* YFeSi in Pnma: DFT-r2SCAN electronic density of states at the Fermi level N(EF) 0.39 per eV per atom